DFT results

When Th2N2Se [P-3m1] (+2% uniaxial strain along [1-100]) is calculated with DFT (r2SCAN), the strain energy is 3.776 meV atom⁻¹ and the σ (uniaxial, tension positive) is 2.991 GPa.